DFT results

DD-PBE0 on HSE06 geometries run on cubic diamond (C), pair made of substitutional B and substitutional Mg, charge 0, spin 1/2, about Cs symmetry, nucleus: Mg with 11 C at 1.87 to 2.59 Å and 1 B at 1.88 Å, part of the defect, 1.92 Å from the atom with the most spin finished: ²⁵Mg NQCC = -26.8 MHz, Voronoi atomic spin population ρ = 0.059 electrons
r2SCAN on HSE06 geometries run on MgO, pair made of a N-on-O substitution and a Na-on-Mg substitution, charge +3, spin 1/2, about C1 symmetry, nucleus: Mg with 5 O at 1.87 to 2.47 Å and 1 N at 1.96 Å, 1.96 Å from the atom with the most spin finished: ²⁵Mg NQCC = 13.5 MHz, Voronoi atomic spin population ρ = 0.021 electrons
r2SCAN on HSE06 geometries run on AlN, pair made of a Mg-on-Al substitution and a Mg-on-Al substitution, charge 0, spin 1, about Cs symmetry, nucleus: Mg with 4 N at 1.97 to 2.29 Å, part of the defect, 2.02 Å from the atom with the most spin finished: ²⁵Mg NQCC = 21.2 MHz, Voronoi atomic spin population ρ = 0.026 electrons
r2SCAN on HSE06 geometries run on 4H-CSi, pair made of a Mg-on-Si substitution and a N-on-C substitution, 4H polytype, charge +1, spin 1, on the hexagonal site of C and the quasi-cubic site of Si, about Cs symmetry, nucleus: Mg with 1 N at 2.04 Å and 3 C at 2.13 to 2.14 Å, part of the defect, 2.13 Å from the atom with the most spin finished: ²⁵Mg NQCC = -7.32 MHz, Voronoi atomic spin population ρ = 0.091 electrons
PBEsol on HSE06 geometries run on β-N4Si3, pair made of a Mg-on-Si substitution and a Ti-on-Si substitution, charge -1, spin 1/2, about C1 symmetry, nucleus: Mg with 4 N at 1.93 to 2.02 Å, part of the defect, 2.02 Å from the atom with the most spin finished: ²⁵Mg NQCC = 6.61 MHz, Voronoi atomic spin population ρ = -0.001 electrons
r2SCAN on HSE06 geometries run on cubic BN, pair made of a Mg-on-B substitution and a Mg-on-B substitution, charge 0, spin 1, about C2v symmetry, nucleus: Mg with 4 N at 1.81 to 1.86 Å, part of the defect, 1.86 Å from the atom with the most spin, mean of 2 alike (remark: probably depends on the cell's size) finished: ²⁵Mg NQCC = 13.0 MHz, Voronoi atomic spin population ρ = 0.024 electrons
PBEsol on HSE06 geometries run on orthorhombic HfO2 [Pca2_1], pair made of a Mg-on-Hf substitution and a Ti-on-Hf substitution, charge -1, spin 1/2, about C1 symmetry, nucleus: Mg with 7 O at 2.08 to 2.46 Å, part of the defect, 2.08 Å from the atom with the most spin (remark: this charge is never the stable one; the electron may be partly the host's own) finished: ²⁵Mg NQCC = 9.21 MHz, Voronoi atomic spin population ρ = -0.004 electrons
HSE06 hybrid DFT run on alpha-quartz O2Si [P3_221], pair made of a Hf-on-Si substitution and a Mg-on-Si substitution, charge -1, spin 1/2, about C1 symmetry, nucleus: Mg with 4 O at 1.83 to 2.03 Å, part of the defect, 2.03 Å from the atom with the most spin (remark: HSE06, which gave the structure, may spread the hole too far) finished: ²⁵Mg NQCC = -22.1 MHz, nuclear quadrupole coupling asymmetry η = 0.83, Voronoi atomic spin population ρ = -0.006 electrons, N_s↑ − N_s↓ in the atom's PAW sphere = -0.002 electrons, p-projected spin magnetization within the atom's PAW sphere = -0.002 electrons, d-projected spin magnetization within the atom's PAW sphere = -0.001 electrons
DD-PBE0 on HSE06 geometries run on GaN, pair made of a Mg-on-Ga substitution and a Zn-on-Ga substitution, charge -1, spin 1/2, about C1 symmetry, nucleus: Mg with 4 N at 2.01 to 2.10 Å, part of the defect, 2.1 Å from the atom with the most spin finished: ²⁵Mg NQCC = 8.00 MHz, Voronoi atomic spin population ρ = 0.014 electrons